Computed values

amorphous SiO2 with 2.1 OSiMe3 and 2.1 OH per nm², etch step (*O)3Si(OSi(CH3)3) + HF(g) + HF(g) → (*O)3SiF + HF(g) + Si(CH3)3(OH)(g) (HF replacing OSi(CH3)3, with a second HF as the proton's relay), at the Si that starts bonded to O at 1.59, O at 1.61, O at 1.65 and O at 1.65 Å, whose 1.59 Å bond breaks, 1.45 nm² cell by RPBE//r²SCAN+rVV10 (remark: r2SCAN+rVV10 missed its lab check on barriers; one patch of a glass that a learned potential made; one site of one small amorphous model) => activation barrier (from the adsorbed state) 0.86 eV, transition-state energy (relative to the separated reactants) 0.82 eV, overall barrier (largest rise from any state to a later one, desorption included) 0.86 eV